When LiAuSc6I12 (space group R-3) is calculated with DFT-HSE06, the calculated minimum direct energy gap is 1.28 eV.